{"formula": "DyNi2B2", "sg": "C2/c", "case": "(11-1) surface", "xc": "RPBE", "adsorption energy of atomic nitrogen at the GGA-RPBE level [eV]": -1.24}
{"formula": "HfO2: monoclinic HfO2 with 1 Mg and 1 O added, in charge state +2, structure da0940", "xc": "Our DFT code (PBEsol)", "ΔE vs. initial structure [eV]": -0.02}
{"formula": "tetragonal Bi2Th", "sg": "#129", "case": "(111) slab", "xc": "r2SCAN+rVV10", "surface energy per unit area [J m-2]": 0.85}
{"formula": "hexagonal AlHfB4", "sg": "#191", "xc": "r²SCAN", "formation energy from the elements [eV/atom]": -0.48}
{"formula": "4H polytype of SiC containing 10^18.2 Al dopant atoms/cm³ after 2100 °C growth in a 10^−1 bar hydrogen ambient with anion share 1 followed by annealing at 1200 °C", "xc": "VASP (PBEsol with hybrid band edges)", "remark": "hydrogen from H2 or its compound with the anion, whichever gives it the lower chemical potential", "log₁₀(p/cm⁻³)": 16.01, "EA − EV [eV]": 0.354, "supersaturation expressed as a chemical potential difference [eV]": -1.53}
{"formula": "orthorhombic WK3P3", "sg": "#62", "xc": "r2SCAN+rVV10", "ρ [g/cm3]": 3.21, "cohesive energy (E_coh) [eV/atom]": 3.50}
{"formula": "tetragonal Li3SO4Br", "sg": "#129", "xc": "r²SCAN", "ρ [g/cm3]": 3.05, "decomposition energy ΔEd (compound minus competing phases) [meV/atom]": 68, "cohesive energy (E_coh) [eV/atom]": 4.17}
{"formula": "AcIr2B2", "sg": "I4/mmm", "case": "(001) surface", "xc": "GGA-PBE", "surface energy per unit area [J m-2]": 1.29}
{"formula": "CAN-SiO2 (338 K, 8 bar)", "case": "CF4 alone", "xc": "VASP (PBE-D3)", "barrier to diffusion through the crystal [RT]": 0.0953, "log10 of the Henry's law constant in mmol/(g bar)": 0.425}
{"formula": "tetragonal Ir4Lu3Ba", "sg": "#123", "xc": "r²SCAN", "magnetization M [μ_B/atom]": 0.00}
{"formula": "orthorhombic TiUO5", "sg": "#57", "xc": "HSE", "calculated E_gap [eV]": 2.41}
{"formula": "orthorhombic Mg2AlO5B", "sg": "#55", "xc": "r²SCAN", "magnetization M [μ_B/atom]": 0.00}